Simulation summary

| compound | symmetry | functional | remark | γ_surf [J/m²] |
|---|---|---|---|---|
| (100) MnAlSi surface | #129 | r²SCAN | - | 1.66 |
| (321) Cu3Ga5As2Te6 surface | #217 | r2SCAN+rVV10 | may be polar | 0.74 |